DFT results

Compound; Symmetry; System; Method; Remark; Result; measured
rhombohedral In₄AlGa₃O₁₂; R3; -; r2SCAN; -; hole effective mass m_h* harmonically averaged over directions 3.103 m0; -
hexagonal RuPt; P6̄m2; (112̄0) facet, film thickness 9.6 Å; PBEsol; -; specific surface energy 2.79 J m⁻²; -
monoclinic MoSeS; C2/m; 2D slab, 1-layer; r²SCAN+D3(BJ); -; ionization potential (IP) 5.79 eV; -
CuO; P42/mmc; (101) surface, 5.0 Å film; PBEsol; -; specific surface energy 0.65 J m⁻²; -
trigonal MgZn₂Te₃; P3m1; (112̄0) facet, film thickness 6.7 Å; PBE; -; "average nearest-neighbour interatomic distance 2.654 Å; distance between the top and bottom atomic planes of the slab 4.970 Å; smallest interatomic separation 2.610 Å"; -
MnVN2; R-3m; (11-20) surface, 5.8 Å film; PBE; doubtful; max. atomic spin moment m_s 2.888 Bohr magnetons; -
Ca₂SnGe; -; slab cut parallel to the (010) plane, roughly 9 angstroms thick, using the ordered phase's crystallographic axes; optB88-vdW; -; work function 3.58 eV; -
orthorhombic SnSiO₄; Cmmm; Bi replacing Sn (Bi(Sn)), 1-in-4 doping, with +2% equibiaxial strain parallel to (001), a {001} plane of the underlying tetragonal lattice; LDA; doubtful: it includes the strain energy of another functional's geometry; energy of substitution 3.36 eV; -
tetragonal ZrSn₃O₈; I4̄2m; -; PBE; -; enthalpy of formation -1.98 eV per atom; -
tetragonal SrTiO₃; I4/mcm; vanadium replacing Ti, 1 in every 8 substituted; PBEsol; doubtful: the moment doesn't fit the electron count, so bands are partly filled on this k-mesh; "total spin magnetic moment of the cell 0.567 Bohr magnetons; max. atomic spin moment m_s 0.389 Bohr magnetons"; -
rhombohedral B₂AsSb; R3m; (112̄0) facet, film thickness 3.5 Å; PBE; doubtful: it includes the strain energy of another functional's geometry; specific surface energy 0.87 J m⁻²; -
orthorhombic HfZrSi₂; Pmc2₁; (010) facet, film thickness 10.5 Å; LDA; -; electronic DOS in a window of about ±0.2 eV centered on the Fermi energy 0.660 states/eV per atom; -
trigonal Mo₄SSeTe₆; P3m1; neutral Mo vacancy (V(Mo)) (site 2 of 4), 36 atoms/cell; r²SCAN+rVV10; -; "mean radial displacement of the defect's first coordination shell (positive outward) -0.090 Å; maximum host-atom displacement 0.114 Å"; -
6H-SiC; P63mc; -; PBEsol; -; "cell length a 3.078 Å; lattice parameter c 15.10 Å"; a = 3.073, c = 15.118 Å (hexagonal)
hexagonal La₂O₃; -; Sr replacing La (Sr(La)), 1 in every 12 substituted; SCAN; -; "total spin magnetic moment of the cell 1 Bohr magnetons; max. atomic spin moment m_s 0.088 Bohr magnetons"; -
trigonal ZrTaCN; P3m1; -; MACE-MPA-0 (machine-learned potential); -; "polycrystalline shear modulus in the Voigt-Reuss-Hill approximation 152.3 GPa; aggregate Young's modulus Y (VRH) 387.2 GPa; elastic stiffness constant C11 525.9 GPa; elastic stiffness constant C12 189.2 GPa; elastic stiffness constant C13 147.5 GPa; elastic stiffness constant C33 517.6 GPa"; -
rucklidgeite (PbBi₂Te₄); R3̄m; neutral Pb-on-Te antisite (Pb(Te)) (3-fold site), 28 atoms/cell; rVV10; -; "mean radial displacement of the defect's first coordination shell (positive outward) -0.070 Å; maximum host-atom displacement 0.119 Å"; -
WMoS4; Cmmm; -; PBEsol; -; volume per atom 18.0 A^3/atom; -
hcp Cu; -; (0001) facet, film thickness 16.6 Å; PBEsol; -; specific surface energy 1.60 J m⁻²; Cu (Fm-3m): mean surface energy = 1.6 J/m² (solid just below melting point, approximate)
α-B2O3; P3121; neutral B interstitial, 45-atom cell; LDA; -; "computed widest gap in the density of states around E_F 1.845 eV; computed electronic gap between occupied and empty levels 0.578 eV"; undoped B2O3 (α, hexagonal, P3121): band gap = 9.0 eV
tetragonal Li₂ClBr; P4/mmm; neutral Li interstitial (Liᵢ), 32-atom simulation cell, with respect to the elemental phases; PBE+D3(BJ); doubtful: it includes the strain energy of another functional's geometry; defect formation enthalpy ΔH_f 1.83 eV; -
monoclinic HfTiO₄; C2/m; (100) facet, film thickness 12.1 Å; PBEsol; -; computed smallest direct gap 3.534 eV; -
delta′-Ti₂N; -; (110) facet, film thickness 4.4 Å; PBEsol; -; specific surface energy 3.00 J m⁻²; -
monoclinic SrCaCd₄Sb₄; C2/m; (010) facet, film thickness 4.7 Å; AM05; -; ionization potential (IP) 4.38 eV; -